Computed values

solid Co(C10H20N3S2)3 (C10H20N3S2 has SMILES CCN(CC)C(=S)N=C([S-])N(CC)CC), molecular crystal, space group P21/c, 4 formula units per primitive cell by rev-vdW-DF2 => d_avg(Co–S) 2.248 angstrom, nearest S–H distance between neighboring molecules 2.63 angstrom, smallest intermolecular H–H separation 2.12 angstrom, nearest C–H distance between neighboring molecules 2.77 angstrom